Computed values

Compound & Symmetry & System & Theory & Remark & Result \\
\hline
Zn$_3$Ta$_2$O$_8$ & C2/c & As replacing Zn (site 1 of 2), 1 in 6 & TASK & - & total spin moment per cell 0.997 Bohr magnetons; max. atomic spin moment m$_s$ 0.427 Bohr magnetons \\
RaB$_2$SnO$_6$ & R-3 & neutral Sn vacancy defect, 40-atom cell & r2SCAN & - & total spin moment per cell 4 Bohr magnetons; max. atomic spin moment m$_s$ 0.368 Bohr magnetons \\
BiTaO$_4$ & P-1 & Nb replacing Bi (site 1 of 2), 1 in 4 & PBEsol & - & total spin moment per cell 2 Bohr magnetons \\
WSnS$_4$ & P-3m1 & neutral S on the W site, 48-atom cell & rev-vdW-DF2 & doubtful: the moment doesn't fit the electron count, so bands are partly filled on this k-mesh & total spin moment per cell 0.871 Bohr magnetons; max. atomic spin moment m$_s$ 0.128 Bohr magnetons \\